[r2SCAN+rVV10] amorphous Al2O3 film surface with an areal OH density of 7.2/nm², WF6 adsorbed on a full inhibitor layer of acetic acid (bound by AcOH + OH* → C2H3O2* + H2O; 5.4 per nm²), less one molecule per cell,, 1.11 nm² of surface per supercell (remark: one patch of a glass that a learned potential made; the reference layer relaxed to a lower form; the slab has a lower form): d_min(F_molecule–Al_surface) = 3.01 Å, W height of the precursor above the pristine layer's top heavy atom = -1.5 Å, net Bader charge of the adsorbed molecule = -0.05 e